Computed values

| crystal | space group | method | remark | ΔE_mix vs. R-3m InAlN2 and R-3m InGaN2 [meV/atom] |
|---|---|---|---|---|
| In3Al2GaN6 | C2/m | PBEsol | doubtful: it includes the strain energy of another functional's geometry | 3.913 |